With r2SCAN, we obtain for Li₂HfSe₃ (#12) a me* (DOS) of 0.65 m_0, a CB effective density of states at room temperature of 1.3e+19 cm^-3, an energy difference between the first and second conduction bands of 0.45 eV, an effective mass of holes of 0.67 m_0, a mdh* of 1.5 m_0 and a Nv at room temperature of 4.5e+19 cm^-3.